First-principles data

| Compound | Symmetry | System | Theory | Remark | Surface energy [J/m2] |
|---|---|---|---|---|---|
| CoPdNi₂(112̄0) slab | P6̄m2 | 7.7 Å thick layer | DFT-PBEsol | - | 2.3 |
| AgTl₂CrCl₆(010) slab | C2/m | 6.9 Å thick layer | PET-OMat-S (machine-learned potential) | - | 0.1 |
| Au3In2Bi2 | C2/m | (110) surface, 12.2 Å film | mBEEF | doubtful: it includes the strain energy of another functional's geometry | 0.3 |
| Ni2Au3CuSn6 | P-31m | (11-20) surface, 7.2 Å film | vdW-DF-cx | doubtful: it includes the strain energy of another functional's geometry | 1.1 |
| HfGe(010) slab | Cmcm | 10.0 Å thick layer | DFT-PBEsol | - | 1.6 |
| AuSbS2 | P-1 | (010) surface, 11.6 Å film | HSE12 | doubtful: it includes the strain energy of another functional's geometry | 0.4 |
| Ti₂Pd₂In(100) slab | P4/mbm | 3.7 Å thick layer | DFT (LDA) | doubtful: it includes the strain energy of another functional's geometry | 2.0 |
| VMo₂B₂(101) slab | P4/mbm | 8.2 Å thick layer | DFT (LDA) | doubtful: it includes the strain energy of another functional's geometry | 4.1 |
| HfPdGa2 | Pnma | (100) surface, 16.3 Å film | PET-MAD-S 1.6 (machine-learned potential) | - | 1.8 |
| Ru₃PtGa₄(101̄0) slab | R3̄m | 4.9 Å thick layer | vdW-DF2 | doubtful: it includes the strain energy of another functional's geometry | 1.1 |
| La2S3 | C2/m | (010) surface, 6.3 Å film | DFT-PBEsol | - | 0.5 |
| Zn₂GaPN₄(100) slab | I4̄ | 6.7 Å thick layer | HSEsol | doubtful: it includes the strain energy of another functional's geometry | 3.2 |